Simulation summary

Calculations on cubic Co (Fm-3m, cubic) (fully relaxed (111)[1-10] shear deformation) with PBEsol yield a lowest phonon frequency at 12.2% shear strain (small-supercell wavevectors, translational modes excluded, negative if imaginary) of 2.99 THz.